DFT results

An In atom (neighbours O at 2.04, 2.08, 2.09, 2.31, 2.41 and 2.44 Å; nearest metal Zn at 2.83 Å) in a-InGaZnO4 (low density, 5.24 g/cc) (non-defective cell, melt-quench realization 4) was studied in LAK ΔSCF on r²SCAN geometries (remark: not checked against measurements; a learned potential made the glass), where its core-level In 3d binding-energy shift (relative to its element's mean in the defect-free film) equals -0.26 eV.